zinc-blende-type AlN alloyed with Zr, with cation-site fractions of 6.25% Zr and 2.08% compensating vacancies, zero stress, one Al44Zr3N48 special quasirandom structure (SQS) | r2SCAN+rVV10 | mean Bader charge of Al: 2.49 e | mean Bader charge of Zr: 2.28 e | mean Bader charge of N: -2.42 e
the gas-phase dissociative electron attachment e⁻ + CoFCl → CoF + Cl⁻ | PBE0-D3(BJ)//ωB97X-D3(BJ) (remark: not checked against measurements; a ground state's spin is unsure) | thermochemical threshold energy at 0 K: 0.85 eV